Computed values

When BH2 adsorbed on Ru(10-15) precovered with 2.4 Me-amd per nm² (1.69 nm² cell, Me-amd: N,N'-dimethylacetamidinate) is calculated with rev-vdW-DF2, the shortest bond from adsorbate B to surface Ru is 2.13 Å, the shortest bond from adsorbate H to surface Ru is 1.90 Å and the longest B-H bond length within the adsorbate is 1.36 Å. When the band of the O-C stretch of CH3 bonded to O (mixed with the Si-O stretch of O bonded to Hf and Si; the 3rd highest in wavenumber of 3 such; 2 modes per cell) at the reacting site before the step O-H* + O-Hf(OMe)3* → (O)2Hf(OMe)2* + MeOH (earlier: Hf(OMe)4 monomer binds at O-H and loses OMe as MeOH) on amorphous SiO₂ with 4.1 OH/nm² (1.5 nm² cell) is calculated with DFT-PBEsol (remark: one small patch, and a learned potential made the glass), the mean length of the stretching bonds is 1.424 Å. When the reaction Cu(P(CH3)3)Cp(g) + 25/2 O3(g) → Cu(s) + P(CH3)3(g) + 5 CO2(g) + 25/2 O2(g) + 5/2 H2O(g) is calculated with RPBE//rev-vdW-DF2 (remark: this method missed its lab check, putting depositions too far uphill), the electronic reaction energy is -44.79 eV, the reaction free energy with each gas at 1 bar (200 °C) is -49.62 eV, the reaction free energy with each gas at 1 bar (300 °C) is -50.68 eV and the reaction free energy with each gas at 1 bar (400 °C) is -51.70 eV. When Al(EtCp)(CH3) adsorbed on Al-terminated NiAl(100) is calculated with RPBE//rev-vdW-DF2 (remark: the same calculation in rev-vdW-DF2 missed its lab check; an adsorbate's ring lies on the surface, and has nearly left its metal; some starts fell apart, so it may be short-lived), the formation energy (against Al(s), CH4(g) and H2(g)) is 7.89 eV. We ran DFT (r2SCAN) on a substitutional silicon defect (Si_C) near the SiO₂-on-SiC interface (4H polytype, (11-20) plane) (0.5 Å into the 4H-SiC from interface 1, at a site bonded to 4 Si) (remark: one site in one model; includes a wider rearrangement of the stack; involves a charge that breaks a bond of the interface's own; the same calculation in HSE06 missed its lab check) and found that its transition level above valence band of 4H-SiC (0/-2) is 2.43 eV. When a surface O atom (bonded to Hf, and to Al of the adsorbate; 0.1 Å above the adsorbate-free surface's top heavy atom) beside the adsorbed product of the step O-H* + O-AlMe(OiPr)* → (O)2Al(OiPr)* + CH4 (earlier: AlMe2(OiPr) monomer binds at O-H and loses Me as CH4) on hydroxylated (-111) face of monoclinic-phase HfO₂ bearing 2.3 terminal and 2.3 bridging OH groups per square nanometer (coverage 0.76 per nm²) is calculated with r2SCAN on r2SCAN+rVV10 geometries (remark: the product may have lower forms), the Bader charge of O (ground state) is -1.44 e and the Bader charge of O (with the core hole, counting its charge) is -0.82 e. When SiH₂Cl₂ on the SrO-terminated, hydroxylated tetragonal SrTiO₃(001) surface (3.3 nm⁻² OH bridging two Sr atoms, 3.3 nm⁻² lattice OH) (coverage 0.83 per nm², intact) is calculated with r2SCAN+rVV10 (remark: not checked against measurements; partly dissociated, with a bond stretched by over 18%; the real surface's reconstruction is left out; the surface is metastable, as it has a lower form; at best metastable, as a reacted form is lower in r2SCAN+rVV10; a bond of the surface opens), the adsorption energy (negative if bound) is -2.62 eV. When a nearest-neighbor V(O)–Li(Ga) pair in beta-gallium sesquioxide (on the O site with 3 Ga neighbours at a mean 1.91 Å and the Ga site with 6 O neighbours at a mean 2.00 Å, net spin 1 μB at charge -1 and 0 μB at charge -2, in a metastable form at charge -2) is calculated with DD-r2SCAN (remark: one charge is never the lowest (negative U); such values missed their lab check), the relaxation energy (charge -1, from the geometry of charge -2) is 2.06 eV and the relaxation energy (charge -2, from the geometry of charge -1) is 1.41 eV.